With PBE, we obtain for monoclinic W3Ag [P2/m] (+1% equibiaxial strain in (001)) a computed band gap of 0.00 eV.

Calculations on antiperovskite Sc3BPb with PBEsol yield a bulk modulus of 85 GPa.

With PBEsol, we obtain for HfZrTi2O8 [P2] a volume of 11.2 Å³/atom.

With HSE06@PBE, we obtain for tetragonal Ca2HfZrO6 [P4/mmm] a computed band gap of 5.26 eV.

With r2SCAN, we obtain for rhombohedral Nb2CSi [R-3m] a formation energy of -0.46 eV/atom.

Calculations on orthorhombic TlCr5O8 [Pmna] with r2SCAN yield a net magnetic moment of 1.21 μB/atom.

Calculations on NaBiS2 [P4/mmm] with MACE-MPA-0 (machine-learned potential) yield an energy relative to the R-3m structure of 99.47 meV/atom.

Calculations on Zr2CIn MAX phase with PBEsol yield a volume of 17.9 Å³/atom.